Computed values

[PBE] (100) PtPdSi2 surface [Pmn2_1, No. 31], film thickness 5.3 Å: work function = 4.72 eV
[PBEsol] W2CrN3 [P1]: net moment = 0.33 μB per atom
[SevenNet-l3i5 (machine-learned potential)] NiSb2 [Pnnm], (010) surface, 6.4 Å film: surface energy = 0.60 J/m²
[PBE] PdAuSn8 [C2, No. 5], neutral tin monovacancy (site 1 of 2), 30-atom supercell: density of states within about 0.4 eV of the Fermi level = 0.448 states/eV per atom
[PET-OMat-S (machine-learned potential)] Rh2CoNiTiAl3 [Amm2]: elastic Debye temperature = 369.8 K
[r2SCAN+rVV10] In2AlN3 [Cmc2_1, No. 36]: energy of formation = -0.61 eV per atom
[r2SCAN] (110) SrCaN surface [P2/m, No. 10], film thickness 6.3 Å: surface energy = 0.59 J/m²
[r2SCAN] (110) half-Heusler LiMgAs surface, film thickness 11.0 Å: electron affinity = 2.88 eV
[PET-MAD-S 1.6 (machine-learned potential)] K2SbNbO6 [P4/mmm, No. 123], substitutional tungsten on the niobium site, on 1 of 4 sublattice sites: substitution energy = 1.83 eV
[PBEsol] GePbCSn [P3m1], (11-20) surface, 6.1 Å film: work function = 4.04 eV
[PBE+D3] SnSiC2 [P3m1, No. 156], neutral silicon monovacancy, 36-atom supercell, elemental reference states (remark: doubtful: it includes the strain energy of another functional's geometry): defect formation energy = 7.09 eV
[PBE] (110) TiMoN surface [I4_1md, No. 109], film thickness 5.9 Å: work function = 3.52 eV